Relaxed structures from a DFT study of interstitial O at the Ga core of the Frank partial of vacancy type in GaAs (F-43m)

They can include metastable forms and reference structures, such as a clean host or a free molecule. Learned potentials proposed many of the starting structures, and made any amorphous part.

The defect in the dipole's cell (As308Ga308O), relaxed in r2SCAN:
617
Lattice="21.3215 -21.2769 -1.8854 20.0624 21.2769 1.9412 0 0 16.0337" pbc="T T T"
As 23.971 -11.874 0.049
Ga 26.291 -11.038 0.027
As 26.294 -8.58 0.032
Ga 21.692 -7.759 0.05
Ga 28.546 -7.609 0.003
As 33.077 -7.463 0.026
Ga 7.863 -6.641 0.043
As 21.687 -5.315 0.049
As 28.517 -5.194 0.016
Ga 23.982 -4.548 0.025
As 7.912 -4.171 0.032
Ga 30.582 -3.891 0.034
As 35.289 -3.733 0.046
Ga 10.274 -3.617 -0.031
Ga 3.354 -2.957 0.03
As 24.021 -2.112 0.011
As 3.5 -0.472 0.042
As 37.725 -0.352 0.047
As 19.112 -18.34 0.091
Ga 21.498 -17.578 0.093
As 21.587 -15.115 0.072
Ga 23.944 -14.337 0.059
Ga 16.956 -14.091 0.076
As 17.003 -11.629 0.07
Ga 19.347 -10.947 0.064
Ga 12.427 -10.402 0.077
As 19.371 -8.499 0.061
As 12.441 -7.948 0.089
Ga 14.809 -7.389 0.058
Ga 35.279 -6.262 0.05
As 14.839 -4.958 0.06
Ga 17.183 -4.328 0.066
Ga 37.647 -2.849 0.053
As 17.232 -1.91 0.088
Ga 19.543 -1.172 0.065
Ga 12.697 -0.593 0.095
Ga 29.776 -1.647 0.241
Ga 14.955 2.117 0.217
As 12.599 1.739 0.87
Ga 9.474 7.569 1.786
As 7.361 6.185 1.938
As 14.095 7.654 1.923
As 9.534 10.028 1.875
As 16.309 11.025 1.95
Ga 11.69 11.327 1.909
Ga 27.461 -14.288 2.035
As 27.475 -11.786 2.04
Ga 29.687 -10.623 2.015
As 29.761 -8.16 2.031
Ga 25.125 -7.808 2.04
Ga 31.905 -6.811 2.04
As 25.079 -5.366 2.042
Ga 27.347 -4.526 2.024
As 31.917 -4.305 2.04
As 4.505 -3.837 2.032
Ga 6.893 -3.166 2.034
Ga 34.069 -2.939 2.047
As 27.169 -2.1 2.029
O 28.907 -1.47 2.022
Ga 22.964 -1.248 2.049
As 7.173 -0.652 2.023
As 34.091 -0.295 2.039
Ga 4.815 0.318 2.021
Ga 31.939 1.066 2.028
As 22.986 1.176 2.045
Ga 25.3 1.934 2.033
As 4.971 2.82 2.01
As 32.186 3.531 2.02
Ga 7.377 3.608 2.017
Ga 34.568 4.056 2.023
As 25.309 4.344 2.023
As 18.539 4.523 2.043
Ga 27.655 4.914 2.02
Ga 20.828 5.3 2.026
As 34.664 6.537 2.012
As 27.727 7.35 2.005
As 20.848 7.739 1.993
Ga 30.103 7.864 2.007
Ga 23.162 8.475 1.997
Ga 16.34 8.583 1.962
As 30.122 10.321 1.999
As 23.189 10.919 1.982
Ga 25.528 11.6 1.988
Ga 18.615 11.864 1.964
As 25.561 14.049 1.978
As 18.639 14.321 1.955
Ga 20.979 15.102 1.966
As 21.047 17.563 1.958
As 22.684 -18.406 2.102
Ga 17.945 -17.488 2.095
As 25.121 -15.146 2.067
As 18.065 -15.01 2.081
Ga 20.425 -14.281 2.078
As 20.473 -11.82 2.068
As 13.545 -11.332 2.071
Ga 22.807 -11.06 2.056
Ga 15.897 -10.714 2.074
As 22.818 -8.607 2.054
As 15.916 -8.264 2.074
As 8.955 -7.568 2.054
Ga 18.263 -7.623 2.067
Ga 11.304 -6.963 2.064
As 18.283 -5.187 2.071
As 11.319 -4.48 2.07
Ga 20.595 -4.457 2.06
Ga 13.726 -4.113 2.066
As 20.664 -2.021 2.062
As 13.698 -1.718 2.075
Ga 16.074 -1.075 2.081
Ga 38.962 0.457 2.051
As 16.255 1.316 2.092
Ga 18.523 2.093 2.062
Ga 13.996 5.261 2.127
As 11.571 4.746 2.536
As 12.744 1.5 3.386
As 10.851 6.884 3.662
Ga 29.787 -1.644 3.791
Ga 12.899 8.278 3.905
As 12.893 10.71 3.923
As 15.151 14.249 3.943
As 17.507 17.599 3.948
As 19.977 20.877 3.948
Ga 26.279 -11.037 4.047
As 26.286 -8.576 4.048
As 12.444 -7.936 4.045
Ga 28.522 -7.573 4.032
As 33.083 -7.476 4.048
As 28.501 -5.168 4.043
Ga 30.578 -3.887 4.041
Ga 3.355 -2.96 4.028
As 3.505 -0.476 4
Ga 1.168 0.397 3.996
Ga 35.378 0.521 4.037
As 30.627 0.573 4.047
As 26.405 1.135 4.048
Ga 15.041 2.112 4.028
As 8.555 2.614 4.045
As 35.626 3.055 4.033
Ga 3.752 3.653 3.996
As 28.744 4.1 4.044
As 21.918 4.449 4.037
Ga 31.13 4.488 4.046
Ga 24.227 5.183 4.041
Ga 17.434 5.346 4.046
As 31.211 6.944 4.02
Ga 33.577 7.486 4.02
As 24.275 7.614 4
As 17.441 7.779 3.987
Ga 26.614 8.269 3.987
Ga 19.738 8.584 3.998
As 26.642 10.704 3.986
As 19.75 11.032 3.975
Ga 29.014 11.249 4
Ga 15.133 11.771 3.952
Ga 22.077 11.793 3.983
As 22.121 14.25 3.972
Ga 24.473 14.966 3.983
Ga 17.469 15.129 3.956
Ga 19.876 18.399 3.957
As 19.114 -18.341 4.102
Ga 21.5 -17.582 4.107
As 21.585 -15.118 4.085
Ga 23.941 -14.341 4.076
Ga 16.949 -14.101 4.083
As 23.964 -11.876 4.064
As 17 -11.638 4.075
Ga 19.345 -10.951 4.073
Ga 12.434 -10.389 4.06
As 19.372 -8.502 4.071
Ga 21.693 -7.762 4.063
Ga 14.807 -7.369 4.085
Ga 7.855 -6.637 4.059
Ga 35.28 -6.264 4.058
As 21.69 -5.318 4.065
As 14.83 -4.932 4.094
Ga 23.986 -4.549 4.066
Ga 17.18 -4.325 4.078
As 7.897 -4.164 4.063
As 35.289 -3.734 4.052
Ga 37.647 -2.848 4.064
As 24.025 -2.114 4.082
As 17.232 -1.906 4.067
Ga 19.543 -1.166 4.06
Ga 12.702 -0.785 4.134
As 37.724 -0.351 4.054
Ga 8.246 0.113 4.147
As 19.56 1.264 4.093
Ga 21.861 2.015 4.054
As 15.172 4.505 4.087
Ga 10.264 -3.641 4.176
Ga 26.277 -1.24 4.165
Ga 11.028 3.093 4.251
As 10.348 -1.222 4.814
Ga 28.627 1.804 4.804
Ga 9.56 7.327 5.787
As 9.6 9.877 5.832
As 7.35 6.148 5.901
As 13.996 7.524 5.939
Ga 11.69 11.305 5.928
Ga 27.496 -14.31 6.048
As 27.491 -11.803 6.038
Ga 29.718 -10.667 5.958
As 29.776 -8.189 6.007
Ga 31.897 -6.787 6.042
As 31.897 -4.274 6.049
As 4.469 -3.852 6.041
As 27.768 -1.947 6.034
Ga 4.667 0.339 6.03
Ga 25.235 1.911 6.043
As 4.954 2.822 5.999
As 32.172 3.435 6.042
Ga 7.377 3.601 6.018
Ga 34.542 4.035 6.038
As 25.346 4.338 6.031
Ga 27.677 5.052 6.023
Ga 20.812 5.29 6.042
As 34.656 6.519 6.027
As 27.713 7.451 6.012
As 20.86 7.732 5.998
Ga 30.106 7.887 6.017
Ga 16.252 8.515 5.98
Ga 23.172 8.475 6.003
As 30.13 10.339 6.008
As 23.19 10.917 5.989
As 16.284 10.979 5.962
Ga 25.533 11.581 5.996
Ga 18.594 11.842 5.975
As 25.561 14.035 5.99
As 18.629 14.305 5.963
Ga 20.971 15.094 5.972
As 21.045 17.557 5.962
As 22.697 -18.405 6.115
Ga 17.943 -17.487 6.103
As 25.14 -15.147 6.076
As 18.064 -15.007 6.09
Ga 20.423 -14.275 6.086
As 20.478 -11.812 6.078
As 13.535 -11.313 6.078
Ga 22.812 -11.042 6.068
Ga 15.895 -10.728 6.08
As 22.838 -8.584 6.065
As 15.918 -8.284 6.077
Ga 25.147 -7.761 6.052
As 8.969 -7.572 6.061
Ga 18.261 -7.628 6.077
Ga 11.354 -7.091 6.077
As 25.147 -5.31 6.057
As 18.278 -5.195 6.079
As 11.405 -4.663 6.083
Ga 20.589 -4.462 6.072
Ga 27.399 -4.36 6.053
Ga 13.739 -4.009 6.101
Ga 6.834 -3.167 6.064
Ga 34.079 -2.949 6.057
As 20.622 -2.027 6.081
As 13.847 -1.565 6.142
Ga 22.921 -1.26 6.085
Ga 16.195 -1.031 6.089
As 6.923 -0.636 6.083
As 34.152 -0.331 6.053
Ga 38.971 0.454 6.061
Ga 31.98 0.902 6.061
As 22.948 1.168 6.054
As 16.055 1.371 6.135
Ga 18.388 2.109 6.081
As 18.51 4.535 6.07
Ga 13.899 5.076 6.073
As 12.109 3.434 6.384
As 10.377 -1.186 7.341
Ga 28.62 1.817 7.278
As 10.707 6.863 7.843
Ga 12.833 8.198 7.937
As 12.879 10.659 7.938
Ga 26.289 -11.037 8.046
Ga 28.539 -7.611 8.025
As 28.512 -5.204 8.035
As 7.912 -4.17 8.048
Ga 30.556 -3.879 8.048
Ga 10.274 -3.616 7.985
Ga 3.355 -2.957 8.047
Ga 29.548 -1.694 8.041
Ga 26.372 -1.255 8.011
Ga 8.332 0.209 7.963
Ga 1.168 0.399 8.035
As 30.552 0.5 8.033
As 26.405 1.133 8.033
As 8.586 2.822 8.045
As 35.627 3.048 8.04
Ga 3.773 3.653 8.005
As 28.741 4.115 8.011
As 21.924 4.45 8.042
Ga 31.129 4.489 8.024
Ga 24.23 5.186 8.019
As 31.211 6.945 8.02
Ga 33.572 7.499 8.025
As 24.272 7.616 8.014
As 17.449 7.779 7.981
Ga 26.612 8.267 8.032
Ga 19.744 8.582 7.991
As 26.638 10.701 8.012
As 19.751 11.029 7.98
Ga 29.008 11.249 8.01
Ga 15.114 11.756 7.957
Ga 22.075 11.789 7.989
As 15.146 14.243 7.952
As 22.112 14.244 7.98
Ga 24.46 14.955 7.987
Ga 17.467 15.127 7.964
As 17.51 17.599 7.956
Ga 19.883 18.402 7.965
As 20.002 20.88 7.957
As 19.114 -18.341 8.108
Ga 21.499 -17.577 8.11
As 21.587 -15.115 8.089
Ga 23.943 -14.335 8.077
Ga 16.948 -14.098 8.094
As 23.971 -11.872 8.067
As 17.001 -11.634 8.087
Ga 19.347 -10.947 8.082
Ga 12.427 -10.401 8.094
As 26.292 -8.58 8.05
As 19.376 -8.498 8.08
As 12.441 -7.947 8.106
Ga 21.698 -7.753 8.07
As 33.075 -7.457 8.051
Ga 14.809 -7.388 8.076
Ga 7.862 -6.64 8.06
Ga 35.278 -6.262 8.069
As 21.703 -5.309 8.072
As 14.838 -4.957 8.078
Ga 24.002 -4.538 8.062
Ga 17.182 -4.327 8.086
As 35.286 -3.735 8.069
Ga 37.645 -2.85 8.073
As 24.091 -2.107 8.061
As 17.227 -1.908 8.11
Ga 19.536 -1.169 8.096
Ga 12.694 -0.591 8.11
As 3.502 -0.472 8.059
As 37.725 -0.354 8.068
Ga 35.378 0.516 8.065
As 19.567 1.26 8.055
Ga 21.867 2.016 8.057
As 15.112 4.522 8.117
Ga 17.388 5.35 8.079
Ga 14.953 2.119 8.233
Ga 10.731 4.355 8.161
As 12.598 1.74 8.887
Ga 9.474 7.57 9.803
As 14.096 7.653 9.941
As 9.535 10.028 9.893
Ga 11.689 11.331 9.93
Ga 29.688 -10.62 10.032
As 29.762 -8.157 10.048
Ga 27.416 -4.376 10.044
As 4.505 -3.837 10.049
As 27.729 -1.947 10.048
As 7.173 -0.652 10.04
Ga 4.816 0.318 10.038
Ga 31.881 0.994 10.045
Ga 25.308 1.939 10.05
As 4.972 2.82 10.027
As 32.163 3.479 10.037
Ga 7.377 3.608 10.034
Ga 34.547 4.035 10.04
As 25.307 4.348 10.04
Ga 27.651 4.92 10.036
Ga 20.827 5.303 10.043
As 7.362 6.185 9.955
As 34.654 6.521 10.029
As 27.726 7.355 10.021
As 20.847 7.742 10.009
Ga 30.102 7.869 10.024
Ga 23.162 8.477 10.013
Ga 16.34 8.583 9.979
As 30.122 10.325 10.016
As 23.188 10.921 9.999
As 16.31 11.025 9.967
Ga 25.528 11.601 10.005
Ga 18.616 11.864 9.981
As 25.561 14.049 9.994
As 18.64 14.32 9.972
Ga 20.979 15.102 9.983
As 21.048 17.562 9.975
As 22.685 -18.406 10.119
Ga 17.946 -17.487 10.109
As 25.121 -15.146 10.084
As 18.067 -15.008 10.097
Ga 20.428 -14.274 10.094
Ga 27.462 -14.288 10.051
As 20.481 -11.811 10.084
As 27.476 -11.785 10.057
As 13.546 -11.332 10.087
Ga 22.817 -11.041 10.073
Ga 15.898 -10.713 10.09
As 22.842 -8.583 10.07
As 15.919 -8.263 10.091
Ga 25.151 -7.76 10.057
As 8.955 -7.566 10.071
Ga 18.266 -7.621 10.084
Ga 11.303 -6.962 10.08
Ga 31.895 -6.781 10.057
As 25.154 -5.309 10.059
As 18.288 -5.184 10.088
As 11.317 -4.479 10.086
Ga 20.601 -4.451 10.077
As 31.888 -4.269 10.057
Ga 13.724 -4.113 10.083
Ga 6.893 -3.166 10.051
Ga 34.058 -2.932 10.064
As 20.678 -2.015 10.079
As 13.691 -1.717 10.091
Ga 22.987 -1.248 10.066
Ga 16.064 -1.073 10.097
As 34.077 -0.302 10.057
Ga 38.965 0.456 10.068
As 22.992 1.179 10.062
As 16.254 1.317 10.108
Ga 18.521 2.097 10.079
As 18.538 4.526 10.06
Ga 13.996 5.26 10.144
As 11.571 4.746 10.553
As 12.743 1.5 11.403
As 10.851 6.884 11.679
Ga 12.9 8.277 11.922
As 12.895 10.709 11.94
Ga 28.515 -7.578 12.044
Ga 3.356 -2.96 12.045
Ga 29.547 -1.692 12.043
As 3.506 -0.476 12.017
Ga 1.17 0.398 12.012
Ga 35.377 0.518 12.048
Ga 15.04 2.112 12.044
As 35.628 3.051 12.047
Ga 3.753 3.653 12.013
Ga 31.128 4.488 12.048
As 31.212 6.944 12.031
Ga 33.576 7.485 12.035
As 24.274 7.618 12.017
As 17.441 7.779 12.004
Ga 26.613 8.27 12.005
Ga 19.738 8.584 12.015
As 26.641 10.705 12.003
As 19.751 11.033 11.992
Ga 29.013 11.252 12.016
Ga 15.134 11.77 11.969
Ga 22.077 11.793 12.001
As 15.152 14.249 11.96
As 22.121 14.251 11.99
Ga 24.474 14.966 12
Ga 17.47 15.128 11.973
As 17.508 17.597 11.965
Ga 19.876 18.399 11.974
As 19.979 20.876 11.965
As 19.115 -18.341 12.117
Ga 21.5 -17.581 12.123
As 21.585 -15.117 12.101
Ga 23.94 -14.339 12.091
Ga 16.951 -14.099 12.099
As 23.963 -11.875 12.08
As 17.003 -11.636 12.091
Ga 26.277 -11.037 12.061
Ga 19.349 -10.947 12.089
Ga 12.434 -10.389 12.076
As 26.283 -8.577 12.063
As 19.379 -8.498 12.086
As 12.444 -7.935 12.061
Ga 21.701 -7.753 12.076
As 33.08 -7.47 12.056
Ga 14.807 -7.368 12.1
Ga 7.855 -6.637 12.076
Ga 35.279 -6.264 12.073
As 21.707 -5.31 12.077
As 28.498 -5.181 12.059
As 14.829 -4.932 12.109
Ga 24.007 -4.539 12.064
Ga 17.178 -4.323 12.091
As 7.896 -4.164 12.08
Ga 30.555 -3.876 12.062
As 35.286 -3.736 12.063
Ga 37.645 -2.849 12.078
As 24.095 -2.108 12.067
As 17.226 -1.905 12.078
Ga 26.379 -1.259 12.094
Ga 19.534 -1.163 12.062
As 37.724 -0.352 12.067
As 30.553 0.5 12.058
As 26.405 1.129 12.065
As 19.561 1.266 12.107
Ga 21.863 2.019 12.066
As 8.555 2.614 12.062
As 28.742 4.11 12.061
As 15.172 4.504 12.104
As 21.917 4.452 12.053
Ga 24.225 5.187 12.056
Ga 17.433 5.347 12.063
Ga 10.263 -3.641 12.193
Ga 12.7 -0.785 12.152
Ga 8.246 0.113 12.165
Ga 11.028 3.093 12.268
As 10.347 -1.222 12.833
Ga 28.62 1.816 12.811
Ga 9.56 7.327 13.803
As 9.6 9.877 13.848
As 7.35 6.148 13.917
Ga 11.689 11.309 13.94
Ga 29.718 -10.668 13.973
As 29.777 -8.19 14.017
Ga 22.92 -1.259 14.043
Ga 4.667 0.339 14.047
Ga 31.98 0.903 14.032
As 4.954 2.821 14.016
As 32.173 3.435 14.034
Ga 7.377 3.6 14.035
Ga 34.542 4.036 14.047
As 25.346 4.339 14.043
Ga 27.677 5.053 14.044
As 34.657 6.521 14.042
As 13.997 7.523 13.955
As 27.713 7.451 14.029
As 20.86 7.732 14.016
Ga 30.106 7.888 14.029
Ga 16.252 8.515 13.998
Ga 23.172 8.475 14.021
As 30.13 10.339 14.023
As 23.19 10.917 14.007
As 16.285 10.978 13.979
Ga 25.533 11.581 14.014
Ga 18.594 11.841 13.992
As 25.56 14.035 14.007
As 18.63 14.304 13.98
Ga 20.972 15.094 13.989
As 21.046 17.557 13.979
As 22.696 -18.405 14.131
Ga 17.944 -17.485 14.117
As 25.139 -15.147 14.091
As 18.065 -15.005 14.106
Ga 20.425 -14.274 14.102
Ga 27.496 -14.31 14.064
As 20.479 -11.81 14.094
As 27.49 -11.804 14.052
As 13.535 -11.311 14.093
Ga 22.813 -11.041 14.084
Ga 15.896 -10.727 14.095
As 22.839 -8.583 14.081
As 15.918 -8.283 14.092
Ga 25.148 -7.76 14.068
As 8.969 -7.574 14.078
Ga 18.261 -7.628 14.09
Ga 11.353 -7.091 14.093
Ga 31.897 -6.788 14.051
As 25.149 -5.309 14.069
As 18.278 -5.194 14.091
As 11.404 -4.663 14.1
Ga 20.589 -4.461 14.076
Ga 27.402 -4.358 14.059
As 31.898 -4.276 14.059
Ga 13.738 -4.009 14.117
As 4.469 -3.852 14.059
Ga 6.834 -3.167 14.081
Ga 34.079 -2.949 14.068
As 20.621 -2.027 14.071
As 27.777 -1.944 14.085
Ga 16.195 -1.032 14.103
As 6.923 -0.637 14.101
As 34.152 -0.331 14.06
Ga 38.971 0.455 14.074
As 22.948 1.168 14.066
Ga 25.235 1.912 14.054
Ga 18.387 2.109 14.096
As 18.51 4.535 14.087
Ga 13.899 5.075 14.09
Ga 20.812 5.29 14.059
As 13.847 -1.565 14.159
As 16.055 1.371 14.151
As 12.108 3.433 14.401
Ga 28.628 1.807 15.285
As 10.378 -1.187 15.36
Ga 26.27 -1.233 15.938
As 10.706 6.863 15.86
As 12.878 10.66 15.949
Ga 8.332 0.209 15.981
As 30.625 0.571 16.042
As 26.407 1.141 16.05
Ga 3.772 3.653 16.022
As 28.743 4.107 16.028
Ga 31.131 4.49 16.026
Ga 24.232 5.182 16.034
As 31.211 6.946 16.031
Ga 33.573 7.5 16.039
As 24.273 7.614 16.031
As 17.449 7.778 15.999
Ga 12.833 8.198 15.952
Ga 19.744 8.581 16.009
As 26.638 10.7 16.029
As 19.751 11.029 15.998
Ga 29.009 11.247 16.027
Ga 15.113 11.756 15.973
Ga 22.075 11.789 16.007
As 15.146 14.243 15.967
As 22.112 14.244 15.997
Ga 24.46 14.955 16.004
Ga 17.466 15.127 15.98
As 17.51 17.599 15.971
Ga 19.883 18.402 15.981
As 20.002 20.88 15.972
Ga 1.166 0.399 16.052
Ga 35.38 0.52 16.076
As 19.566 1.258 16.069
Ga 21.865 2.013 16.069
As 8.586 2.822 16.062
As 35.627 3.054 16.053
As 21.925 4.447 16.057
As 15.113 4.521 16.134
Ga 17.389 5.348 16.096
Ga 26.612 8.266 16.05
Ga 10.731 4.356 16.178
